Computed values

Cs3MnH5 (I4/mcm) by DFT (r2SCAN) → distance to the convex hull 0.0 meV atom⁻¹, cohesion energy 2.14 eV atom⁻¹, crystallographic density D_x 3.49 g/cc